Calculated properties

gold indium antimonide Au6InSb [Pmm2], [100] axis strained uniaxially by -1.5% / DFT-PBEsol / strain energy: 0.598 meV atom⁻¹ / uniaxial stress (+ tensile, − compressive): -0.657 GPa